[r2SCAN on r2SCAN+rVV10 geometries] clean m-HfO₂(001), surface Hf atom (bonded to 6 O, and to Co of the adsorbate; 1.1 Å below the adsorbate-free surface's top heavy atom) beside intact adsorbed CoCp(CO)2, coverage 0.95 × 10¹⁴ cm⁻² (remark: the surface is metastable, as it has a lower form; a bond of the surface opens; less sure, as electrons probably drifted into a level that the hole pulls down): final-state Bader charge of Hf, including the core-hole charge = 2.52 e